Simulation summary

[RPBE at r2SCAN's lattice] monoclinic hafnium oxide [P21/c], complex of a Zr dopant on a Hf site and interstitial N (Zr_Hf–N_i), C1 geometry, q = +3 (remark: the structure may be metastable in r2SCAN): average distance between the defect N and its 3 neighbouring O atoms in a supercell of 96 lattice sites sampled at a single k-point = 1.434 Å
[RPBE at r2SCAN's lattice] ordered Hf0.5Zr0.5O2 [Pc], interstitial N (N_i), polar o-phase, Hf/Zr on alternating (001) planes, q = +3, defect point group C1: average distance between the defect N atom and 3 neighboring O atoms = 1.438 Å